DFT results

Ga2 Pd5 Pt1 (space group I4/mmm, no. 139)
functional: DFT-PBE
remark: doubtful: the cell and its end members may not have kept one structure
energy of mixing from Pt3Ga and Pd3Ga in the Pm-3m structure: -2.798 meV/atom

Ga2 Pd3 Pt3 (space group Fmmm, no. 69)
functional: DFT-PBE
remark: doubtful: the cell and its end members may not have kept one structure
energy of mixing from Pt3Ga and Pd3Ga in the Pm-3m structure: -2.728 meV/atom

Ga2 Pd1 Pt5 (space group I4/mmm, no. 139)
functional: vdW-DF-C09
remark: doubtful: it includes the strain energy of another functional's geometry
energy of mixing from Pt3Ga and Pd3Ga in the Pm-3m structure: -1.884 meV/atom